DFT results

compound; symmetry; theory; D(E) averaged from about 0.4 eV below to about 0.4 eV above E_F [states/eV per atom]; enthalpy of mixing ΔH_mix from the I4/m end members NbAu₄ and NbAg₄ [meV per atom]
monoclinic NbAgAu₃ intermetallic; Cm, No. 8; vdW-DF2; 0.897; -40.56